* Si (C2/m, #12), -0.8% biaxial strain in the (001) plane: GFN1-xTB (tight binding) lowest ω_opt(Γ) (< 0 if imaginary) 87.39 cm-1
* NaScPd6O8 (Pm-3, #200): DFT (PBEsol) (remark: doubtful) mean distance between the scandium site and the 8 closest atoms 2.298 Å